With DFT (r2SCAN), we obtain for the (010) surface of RuCo4Ni [Amm2] (3.8 Å film) a mean density of states in a window of roughly ±0.2 eV centred on E_F of 0.849 states/eV per atom, a spin polarization near the Fermi level of -60.86 % and a maximum local spin moment of 2.215 μB.
Calculations on InAu7Ge2 [I4/mmm] with DFT (PBEsol) yield a mean density of states in a window of roughly ±0.2 eV centred on E_F of 0.356 states/eV per atom, a Hill shear modulus of 11.45 GPa, an E_VRH of 33.27 GPa, a c11 of 139.8 GPa, a c12 of 95.59 GPa and a c13 of 121.9 GPa.
Calculations on Y5GeTe4 (0 0 1) [#87] (12.0 Å thick layer) with DFT (LDA) yield a mean density of states in a window of roughly ±0.2 eV centred on E_F of 0.535 states/eV per atom.
Calculations on the (11-20) surface of Ba4IrCuZn2 [P-6m2] (11.1 Å film) with DFT (r2SCAN) yield a mean density of states in a window of roughly ±0.2 eV centred on E_F of 0.655 states/eV per atom.
Calculations on the (110) surface of PuRu [Pm-3m] (4.7 Å film) with DFT (LDA) (remark: doubtful) yield a mean density of states in a window of roughly ±0.2 eV centred on E_F of 2.938 states/eV per atom, a spin polarization near the Fermi level of 71.01 % and a maximum local spin moment of 4.372 μB.
With mBEEF, we obtain for Pt8In (0 0 1) [#139] (5.9 Å thick layer) a mean density of states in a window of roughly ±0.2 eV centred on E_F of 1.114 states/eV per atom.
Calculations on CaPdZn2Ge [Imm2] with TASK yield a mean density of states in a window of roughly ±0.2 eV centred on E_F of 0.417 states/eV per atom.
Calculations on the (001) surface of TiVGe [P4/nmm] (21.0 Å film) with MVS yield a mean density of states in a window of roughly ±0.2 eV centred on E_F of 0.682 states/eV per atom, a spin polarization near the Fermi level of 23.41 % and a maximum local spin moment of 0.755 μB.
Calculations on the (100) surface of CaY2O2 [I4/mmm] (9.7 Å film) with DFT (PBEsol) (remark: doubtful) yield a mean density of states in a window of roughly ±0.2 eV centred on E_F of 0.662 states/eV per atom.
Calculations on the (11-20) surface of Y2Cu6Al [P-3m1] (10.7 Å film) with DFT (PBEsol) yield a mean density of states in a window of roughly ±0.2 eV centred on E_F of 0.608 states/eV per atom.
Calculations on the (10-10) surface of Sc6IrSb2 [P-62m] (19.8 Å film) with DFT (r2SCAN) yield a mean density of states in a window of roughly ±0.2 eV centred on E_F of 1.055 states/eV per atom.
With HSEsol, we obtain for Sr2IrN2 [I4/mmm] a mean density of states in a window of roughly ±0.2 eV centred on E_F of 0.562 states/eV per atom.